ordered GaAs0.5Sb0.5 (100) surface (Pmn2_1), slab thickness = 4.2 Å
functional: PET-MAD-S 1.6+D3(BJ) (machine-learned potential)
surface energy per unit area: 0.61 J m⁻²

GaAl2N3 (P31m), (10-10) surface, 4.7 Å film
functional: HSE06
remark: doubtful: it includes the strain energy of another functional's geometry
surface energy per unit area: 2.27 J m⁻²

Al4Pd5Mg (110) surface (P4/mmm), slab thickness = 4.3 Å
functional: r²SCAN
surface energy per unit area: 1.37 J m⁻²

ZnAg2Sr (11-20) surface (R-3m), slab thickness = 9.1 Å
functional: GGA-PBEsol
surface energy per unit area: 0.82 J m⁻²